Fe14O39Sr14 (P1, No. 1); r²SCAN+U; bulk elastic modulus 142 GPa
barium pyroborate (P2_1/c, No. 14); r2SCAN meta-GGA; bulk elastic modulus 66 GPa
ZnAsS3 (C2/m); r²SCAN+rVV10; shear modulus μ 20 GPa; modulus of elasticity in tension 50 GPa
BaPtSb (P-6m2, No. 187); r²SCAN+rVV10; density 8.57 g/cm³; E_hull (compound itself excluded from the hull) -52 meV/atom; cohesive energy per atom 4.79 eV atom⁻¹; N(E_F) 0.60 per eV per atom
Sb4Te3 (R-3m); r²SCAN+rVV10; magnetic moment 0.0 Bohr magnetons per atom
HfMgN2 (I4_1/amd, No. 141); a search for hops corrected in HSE06 (with a learned potential, which alone relaxed some or all structures); HSE06 diffusion barrier for interstitial copper along the most favourable path 0.829 eV
PbCl2-type barium fluoride; r²SCAN+rVV10; heat of formation -4.2 eV atom⁻¹ [expt.: BaF2 (Fm-3m): formation enthalpy -287.7 kcal/mol]
CaInPd (Pnma, No. 62); RPBE; H adsorption energy (RPBE) -0.18 eV